IrCo3Sc2 in P63/mmc by r2SCAN meta-GGA → theoretical density 8.84 g/cm^3, energy relative to competing phases 26 meV/atom, crystal binding energy relative to isolated atoms 5.38 eV/atom, DOS at the Fermi level 0.49 per eV per atom
RuHg3Mg8S12 in P1 by r2SCAN meta-GGA → theoretical density 3.79 g/cm^3, energy relative to competing phases 159 meV/atom, crystal binding energy relative to isolated atoms 3.45 eV/atom
sinoite (disilicon dinitride oxide) by r2SCAN meta-GGA → theoretical density 2.80 g/cm^3, energy relative to competing phases -26 meV/atom, crystal binding energy relative to isolated atoms 6.18 eV/atom; vs measured: density = 2.84 g/cm³ (sinoite, calculated from X-ray cell)
calcium metavanadate (CaV2O6) in C2/m by r2SCAN meta-GGA → theoretical density 3.57 g/cm^3, energy relative to competing phases 7 meV/atom, crystal binding energy relative to isolated atoms 5.97 eV/atom
Na2BaSi4 in Ima2 by r2SCAN meta-GGA → theoretical density 2.67 g/cm^3, energy relative to competing phases -5 meV/atom, crystal binding energy relative to isolated atoms 3.51 eV/atom
Y5Sn4 in Cmce by r2SCAN meta-GGA → theoretical density 5.92 g/cm^3, energy relative to competing phases -12 meV/atom, crystal binding energy relative to isolated atoms 4.63 eV/atom, DOS at the Fermi level 0.39 per eV per atom
InCa2 in Pnma by DFT (PBEsol) → theoretical density 3.50 g/cm^3, energy relative to competing phases 3 meV/atom, DOS at the Fermi level 0.77 per eV per atom
SnIn2Te in P4/nmm by r2SCAN meta-GGA → theoretical density 6.47 g/cm^3, energy relative to competing phases 214 meV/atom, crystal binding energy relative to isolated atoms 2.61 eV/atom, DOS at the Fermi level 0.39 per eV per atom
rock-salt MnN in Fm-3m by r2SCAN meta-GGA → theoretical density 6.23 g/cm^3, energy relative to competing phases -97 meV/atom, crystal binding energy relative to isolated atoms 4.60 eV/atom, DOS at the Fermi level 0.30 per eV per atom
OsBaB in P4/nmm by r2SCAN meta-GGA → theoretical density 7.14 g/cm^3, energy relative to competing phases -2 meV/atom, crystal binding energy relative to isolated atoms 5.67 eV/atom, DOS at the Fermi level 0.78 per eV per atom
MnNi4Al3 in R-3m by r2SCAN meta-GGA → theoretical density 6.50 g/cm^3, energy relative to competing phases 8 meV/atom, crystal binding energy relative to isolated atoms 4.65 eV/atom, DOS at the Fermi level 0.56 per eV per atom
LaPb2Bi2 in Cmcm by r2SCAN meta-GGA → theoretical density 10.05 g/cm^3, energy relative to competing phases 29 meV/atom, crystal binding energy relative to isolated atoms 3.32 eV/atom, DOS at the Fermi level 0.45 per eV per atom